Simulation summary

crystal & case & method & remark & result \\
\hline
Ga₂O₃ in the amorphous state & Ga atom (neighbours O at 1.82, 1.83, 1.98, 2.01 and 2.22 Å; nearest metal Ga at 2.82 Å; 2.66 Å from the defect) at an O vacancy (charge +2; the missing O was bonded to 3 Ga; nearest metals Ga at 2.4 Å, Ga at 2.7 Å, Ga at 2.8 Å, Ga at 3.0 Å and Ga at 3.0 Å) & HSE06 on r2SCAN geometries & such values missed their lab check; a learned potential made the glass & ⁷¹Ga C_Q -35.5 MHz; EFG asymmetry parameter η 0.65 \\
β-Si₃N₄(0001) with surface densities of 6.0 nm⁻² for NH₂ and 6.0 nm⁻² for NH & band of the antisymmetric Si-N stretch of NH bonded to two Si (one mode per cell) at the reacting site after the step N-H* + SiH3(NiPr2) → N-SiH3* + HNiPr2, 1.5 nm² cell & r2SCAN+rVV10 & not checked against measurements; the product may have lower forms & integrated IR absorption intensity per cell, polarised along the surface normal 100 km/mol \\